gaseous RuH2Cl, name: chlorodihydridoruthenium | binary-encounter-Bethe (BEB) theory on Hartree-Fock orbitals with an ωB97M-V threshold (remark: not checked against measurements; Hartree-Fock's electronic state may differ from DFT's; a species has a lower, rearranged form) | total ionisation cross section σ_ion for 10 eV electrons: 0.0790 Å² | total ionisation cross section σ_ion for 12 eV electrons: 0.396 Å² | total ionisation cross section σ_ion for 15 eV electrons: 1.65 Å² | total ionisation cross section σ_ion for 20 eV electrons: 4.01 Å² | total ionisation cross section σ_ion for 30 eV electrons: 6.90 Å² | total ionisation cross section σ_ion for 50 eV electrons: 9.08 Å²